1. Nb3Au (Pm-3n): DFT-r2SCAN formation energy -0.13 eV per atom
2. LaPtAu (Pnma): DFT-r2SCAN formation energy -1.04 eV per atom
3. Mn5Fe2S8 (I-4m2): r²SCAN+rVV10 formation energy -0.88 eV per atom
4. Sr2BC2N2(CN) (P21/m): DFT-r2SCAN formation energy -0.41 eV per atom
5. K3Na4Fe2S6 (C2/m): DFT-r2SCAN formation energy -1.17 eV per atom
6. KCu4Sb2Se2 (P4/mmm): r²SCAN+rVV10 formation energy -0.13 eV per atom
7. LaIrAl2Si (I4mm): DFT-PBE formation energy -0.84 eV per atom
8. Lu2SeF4 (R-3m): r²SCANh formation energy -3.84 eV per atom
9. BaPd(CN)4 (P4/mmm): DFT-r2SCAN formation energy -0.17 eV per atom
10. Cs2AuBr (P4/mmm): r²SCAN+rVV10 formation energy -1.18 eV per atom
11. Cs3Al2S4Br (C2/m): DFT-PBE formation energy -1.40 eV per atom
12. TmCd3 (Cmcm): DFT-r2SCAN formation energy -0.29 eV per atom
13. LiYF4 (Cmcm): r²SCAN0 formation energy -4.08 eV per atom
14. Li2Mn2(SO4)3 (I-4): r²SCAN+U formation energy -1.90 eV per atom
15. Gd3(BO3)S3 (P-1): DFT-r2SCAN formation energy -2.83 eV per atom
16. BaCeMo2O6 (P21): r²SCAN+U formation energy -2.76 eV per atom
17. Mg3Ni2F12 (Cmmm): r²SCAN+U formation energy -2.88 eV per atom
18. Na2AgBi (Cmme): r²SCAN+rVV10 formation energy -0.28 eV per atom
19. AgAlS2 (R-3m): r²SCAN+rVV10 formation energy -0.83 eV per atom
20. LuAu4 (I4/m): DFT-PBE formation energy -0.58 eV per atom
21. VFe2Co (F-43m): DFT-r2SCAN formation energy -0.10 eV per atom
22. vacancy-ordered double perovskite Rb2PdBr6 (Fm-3m): HSEsol formation energy -1.10 eV per atom
23. MgFeBeH6 (I-4): DFT-r2SCAN formation energy -0.07 eV per atom
24. MnCuP (Pnma): r²SCAN+rVV10 formation energy -0.39 eV per atom
25. CrTiBr6 (P42/m): r²SCAN+U+rVV10 formation energy -1.16 eV per atom
26. Cs2HgThI6 (Fm-3m): HSEsol formation energy -1.31 eV per atom
27. C3N3Br3 (C2/c): r²SCAN+rVV10 formation energy 0.19 eV per atom [experiment: CNBr (Pmmn): formation enthalpy 33.58 kcal/mol (298 K)]
28. Cu2GaSe2Br (I-4m2): r²SCAN+rVV10 formation energy -0.47 eV per atom
29. Rb4Fe3F13 (P2/m): r²SCAN+U formation energy -2.85 eV per atom
30. NaInSnSe4 (I-4): r²SCAN+rVV10 formation energy -0.72 eV per atom
31. MnFeNiPt2 (Cm): DFT-r2SCAN formation energy -0.33 eV per atom
32. IOCl5 (Cm): r²SCAN+D4 formation energy -0.14 eV per atom